Calculated properties

crystal & space group & system & method & remark & result & observed \\
\hline
As1 O4 Sb1 & - & 2D sheet & HSE06@PBE & - & ionisation energy 7.53 eV & - \\
molybdenum mononitride (MoN) & P6$_{3}$/mmc, no. 194 & neutral molybdenum vacancy defect (site 1 of 2), 32-atom cell, Mo-rich & PET-OMat-S (machine-learned potential) & - & ΔE$_{f}$ 0.70 eV & - \\
intermetallic PdCoPt$_{3}$Ni$_{3}$ & P$\bar{4}$m2, no. 115 & substitutional copper impurity at the platinum site (next to 4 Ni, 4 Pd and 4 Pt), 16.7% Cu & DFT (PBEsol) & - & near-Fermi-level density of states (DOS, window half-width ≈ 0.4 eV) 1.276 states/eV per atom; spin polarization near the Fermi level -44.57 %; total spin magnetic moment of the cell 9.508 μ_B; highest spin moment of any atom 1.883 μ_B & - \\
beta-silicon nitride & - & (0001) surface plane, 4.4 Å film & LAK & doubtful: it includes the strain energy of another functional's geometry & γ$_{surf}$ 3.16 J/m^2 & Si3N4 (phase not stated): mean surface energy = 1.8 J/m² (clean powder) \\
zinc blende beryllium sulfide & - & substitutional arsenic impurity at the sulfur site, 6.25% As & mBJ & doubtful & total spin magnetic moment of the cell 1 μ_B & - \\
germanium difluoride (GeF$_{2}$) & P4$_{1}$2$_{1}$2, no. 92 & - & DFT (PBE) & - & formation energy per atom -2.09 eV/atom & GeF2 (P212121): formation enthalpy = -157.35 kcal/mol (298 K) \\
intermetallic AgCuAl$_{3}$ & P3m1, no. 156 & - & SCAN & - & near-Fermi-level density of states (DOS, window half-width ≈ 0.2 eV) 0.265 states/eV per atom & - \\
intermetallic ZrLi & P4/nmm, no. 129 & - & PET-OMat-S (machine-learned potential) & - & average volume per atom 22.0 Å3/atom & - \\
chalcopyrite copper gallium diselenide & - & - & DFT (PBE) & - & cell parameter a 5.688 Å; lattice parameter c 11.29 Å; ρ$_{calc}$ 5.296 g/cm³; mean NN distance 2.446 Å; shortest interatomic contact 2.436 Å & a = 5.614, c = 11.022 Å (chalcopyrite, X-ray diffraction), density = 5.56 g/cm³ (chalcopyrite) \\
LaY$_{3}$Zr$_{4}$O$_{14}$ (lanthanum yttrium zirconium oxide) & R$\bar{3}$m, no. 166 & - & DFT (PBE) & - & formation energy per atom -3.49 eV/atom & - \\
NiSnO$_{2}$ (nickel tin oxide) & - & 2D sheet & PET-OMat-S (machine-learned potential) & doubtful: the cell and its end members may not have kept one structure & ΔE$_{mix}$ vs. isostructural 2D SnO and 2D NiO -8.463 meV per atom & - \\
Ge1 Sb2 Se1 Te3 & R3m, no. 160 & - & DFT (LDA) & - & average volume per atom 28.0 Å3/atom & - \\
cubic SrF2 & Fm-3m & - & LDA (VWN) & - & theoretical band-gap energy 6.65 eV & - \\
ordered Cs$_{2}$Na$_{0.5}$Li$_{0.5}$CoF$_{6}$ & R3m, no. 160 & - & DFT (r2SCAN) & - & formation energy per atom -2.77 eV/atom & - \\
TaWMo$_{2}$S$_{8}$ (tantalum tungsten molybdenum sulfide) & Cm, no. 8 & 2D sheet, 1 layer & rev-vdW-DF2 & - & work function φ 5.94 eV & - \\
ordered Sr$_{0.5}$Ca$_{0.5}$S$_{0.5}$Te$_{0.5}$ & R3m, no. 160 & (11$\bar{2}$0) surface plane, 11.0 Å film & hybrid DFT (HSE06) & - & theoretical direct band gap 2.437 eV & - \\